Computed values

formula, symmetry, case, theory, result
ordered CdS0.125Te0.875, #47, -, DFT-PBEsol, volume 26.2 Å³ per atom
zinc chloride (ZnCl2), -, ultrathin sheet, DFT-HSE06, theoretical band gap 6.30 eV